Crystal & Space group & Theory & Volume per atom [Å³ per atom] \\
\hline
ordered MgTe$_{0.75}$Se$_{0.25}$ & Pm$\bar{3}$m & r2SCAN & 25.0 \\